Calculated properties

compound; symmetry; theory; remark; result
AlB2-type zirconium diboride; P6/mmm; rev-vdW-DF2; not checked against measurements; "Gibbs energy of formation, harmonic approximation, 200 °C -1.029 eV atom⁻¹; Gibbs energy of formation, harmonic approximation, 300 °C -1.024 eV atom⁻¹; Gibbs energy of formation, harmonic approximation, 400 °C -1.020 eV atom⁻¹"
Ti5Si4; P41212; optB88-vdW//rev-vdW-DF2; not checked against measurements; "Gibbs energy of formation, harmonic approximation, 200 °C -0.710 eV atom⁻¹; Gibbs energy of formation, harmonic approximation, 300 °C -0.706 eV atom⁻¹; Gibbs energy of formation, harmonic approximation, 400 °C -0.701 eV atom⁻¹"
Rh4Al13; C2/m; r2SCAN+rVV10//rev-vdW-DF2; not checked against measurements; "Gibbs energy of formation, harmonic approximation, 200 °C -0.630 eV atom⁻¹; Gibbs energy of formation, harmonic approximation, 300 °C -0.629 eV atom⁻¹; Gibbs energy of formation, harmonic approximation, 400 °C -0.627 eV atom⁻¹"
orthorhombic zirconium(IV) nitride; -; r2SCAN+rVV10//rev-vdW-DF2; not checked against measurements; "free energy of formation at 200 °C from solid zirconium and N2 gas at 1 bar, with harmonic phonons -1.624 eV atom⁻¹; free energy of formation at 300 °C from solid zirconium and N2 gas at 1 bar, with harmonic phonons -1.570 eV atom⁻¹; free energy of formation at 400 °C from solid zirconium and N2 gas at 1 bar, with harmonic phonons -1.518 eV atom⁻¹"
tantalum dioxide (TaO2); I41/a; r2SCAN+rVV10//rev-vdW-DF2; not checked against measurements; "free energy of formation at 200 °C from solid tantalum and O2 gas at 1 bar, with harmonic phonons -2.580 eV atom⁻¹; free energy of formation at 300 °C from solid tantalum and O2 gas at 1 bar, with harmonic phonons -2.518 eV atom⁻¹; free energy of formation at 400 °C from solid tantalum and O2 gas at 1 bar, with harmonic phonons -2.458 eV atom⁻¹"
hafnium tetrachloride (HfCl4); P2/c; rev-vdW-DF2; "not checked against measurements; has imaginary modes"; "free energy of formation at 200 °C from solid hafnium and Cl2 gas at 1 bar, with harmonic phonons -1.678 eV atom⁻¹; free energy of formation at 300 °C from solid hafnium and Cl2 gas at 1 bar, with harmonic phonons -1.618 eV atom⁻¹; free energy of formation at 400 °C from solid hafnium and Cl2 gas at 1 bar, with harmonic phonons -1.559 eV atom⁻¹"